Simulation summary

Within optB88-vdW//rev-vdW-DF2, the reaction Al(CH3)2Cl* → Al(CH3)Cl* + CH3* on Al-terminated θ-CuAl2(001) precovered with 2.2 acac per nm² (1.83 nm² cell, acac: acetylacetonate) (remark: the same calculation in rev-vdW-DF2 missed its lab check on clean surfaces' barriers; the layer has a lower arrangement that the search missed; the surface itself rearranges; any barrier to entering the layer is left out) is found to have an energy of the transition state relative to the gas-phase reactant of -0.87 eV. the reaction Al(Me-amd)(CH3)2* → Al(CH3)2* + Me-amd* on Ru(0001) (Me-amd: N,N'-dimethylacetamidinate) was studied in r2SCAN+rVV10//rev-vdW-DF2 (remark: the same calculation in rev-vdW-DF2 missed its lab check), where its energy of the transition state relative to the gas-phase reactant equals -2.76 eV. the reaction HCHO* → HCO* + H* on Ir(111) precovered with 13.6 F per nm² (1.03 nm² cell) was studied in r2SCAN+rVV10//rev-vdW-DF2 (remark: the same calculation in rev-vdW-DF2 missed its lab check on clean surfaces' barriers; any barrier to entering the layer is left out), where its energy of the transition state relative to the gas-phase reactant equals -1.49 eV. Within rev-vdW-DF2, the cleavage reaction N2H4(a) → 2 NH2(a) on the CH2CHCH2-covered Mo(110) facet (2.7 CH2CHCH2 per square nanometre) (slab area 1.12 × 10⁻¹⁴ cm² per cell) (remark: this method missed its lab check on clean surfaces' barriers; any barrier to entering the layer is left out) is found to have an energy of the transition state relative to the gas-phase reactant of -0.96 eV. Within RPBE//rev-vdW-DF2, the elementary step *SiCl3N(C(CH3)(NCH(CH3)2))(CH(CH3)2) → *SiCl3 + *iPr-amd on the Si termination of CoSi2(111) (iPr-amd: N,N'-diisopropylacetamidinate) (remark: a lower path, on which other bonds change too, may exist) is found to have an energy of the transition state relative to the gas-phase reactant of 3.93 eV. the reaction SiFI3* → SiI3* + F* on Ru/Si-terminated CsCl-type RuSi(110) was studied in RPBE//rev-vdW-DF2 (remark: only an estimate, as no saddle converged; further bonds break past the saddle), where its energy of the transition state relative to the gas-phase reactant equals 1.19 eV. Within r2SCAN+rVV10//rev-vdW-DF2, the reaction AlH2F* → AlH2* + F* on Al-terminated γ-TiAl(110) (remark: the same calculation in rev-vdW-DF2 missed its lab check; the slab's lower magnetic state isn't used) is found to have an energy of the transition state relative to the gas-phase reactant of -1.60 eV. Within r2SCAN+rVV10//rev-vdW-DF2, the reaction Rh(C2H4)2(Cp)* → Rh(C2H4)2* + (Cp)* on Rh(111) precovered with 12.7 H per nm² (1.57 nm² cell) (remark: the same calculation in rev-vdW-DF2 missed its lab check on clean surfaces' barriers; any barrier to entering the layer is left out; DFT didn't follow the whole path; the saddle is mainly another motion than the bond's breaking; the slab's lower magnetic state isn't used) is found to have an energy of the transition state relative to the gas-phase reactant of -0.96 eV. Within rev-vdW-DF2, the reaction Ti(C6H6)2* → Ti(cyclo[CCHCHCHCHCH])(C6H6)* + H* on Si-terminated C54-TiSi2(111) precovered with 15.4 Si per nm² (slab area 1.82 × 10⁻¹⁴ cm² per cell) (remark: this method missed its lab check on clean surfaces' barriers; the barrier may be too high, as the path starts above the reactants' lowest state; the layer is metastable; the barrier may be too low, as DFT didn't follow the whole path) is found to have an energy of the transition state relative to the gas-phase reactant of -0.69 eV. the reaction SiH3OC(CH3)(CHC(CH3)(O))* → SiH2OC(CH3)(CHC(CH3)(O))* + H* on Co/Si-terminated CoSi(100) was studied in r2SCAN+rVV10//rev-vdW-DF2 (remark: the same calculation in rev-vdW-DF2 missed its lab check; it probably has a faster way to split; the slab's lower magnetic state isn't used), where its energy of the transition state relative to the gas-phase reactant equals -3.08 eV. amidinate ligand loss from adsorbed Al(iPr-amd)I2 to give AlI2* and iPr-amd* on the mixed Al–Co termination of CoAl(110) (iPr-amd: N,N'-diisopropylacetamidinate) was studied in rev-vdW-DF2 (remark: this method missed its lab check; only an estimate, as no saddle converged; further bonds break past the saddle), where its energy of the transition state relative to the gas-phase reactant equals -0.10 eV. the reaction Al(CH3)3* → Al(CH3)2* + CH3* on Al/Ni-terminated NiAl(110) precovered with 1.2 iPr-amd per nm² (1.64 nm² cell, iPr-amd: N,N'-diisopropylacetamidinate) was studied in RPBE//rev-vdW-DF2 (remark: the saddle has no imaginary mode on a rigid slab), where its energy of the transition state relative to the gas-phase reactant equals 1.58 eV.